DFT results

formula, space group, theory, remark, formation energy [eV per atom]
HgGeSe, Pmn21, PET-OMat-S (machine-learned potential), doubtful: it relaxed to a cell whose proportions differ from the given one's by over 8%, -0.15
SnCdRb2Cl6, #148, DFT-LDA, doubtful: it includes the strain energy of another functional's geometry, -1.59
Nb4HfC3, #194, r2SCAN+D3(BJ)-ATM, -, -0.58
Pd6Pt3AlLi2, #12, r2SCAN-L, -, -0.41
CuYSi, #187, r2SCAN meta-GGA, -, -0.72
Bi5Au3Sb, #157, HSE06 hybrid DFT, doubtful: it includes the strain energy of another functional's geometry, 0.04
MgAg2TeSe4, Imma, PET-OMat-S (machine-learned potential), -, -0.31
ordered Zr0.5Ti0.5As, #186, DFT-LDA, doubtful: it includes the strain energy of another functional's geometry, -1.12
Pd2SrP4, #139, HSE06 hybrid DFT, doubtful: it includes the strain energy of another functional's geometry, -0.74
Cd2MgZn3S6, Pm, vdW-DF3-opt1, doubtful: it includes the strain energy of another functional's geometry, -0.92
AgInSn3, C2/m, DFT-LDA, doubtful: it includes the strain energy of another functional's geometry, 0.12
IrSrGe3, #107, SG4, doubtful: it includes the strain energy of another functional's geometry, -0.60